C17H14ClNO5 (P-1) was studied in r²SCAN+rVV10, where its volume per atom equals 10 Å³/atom.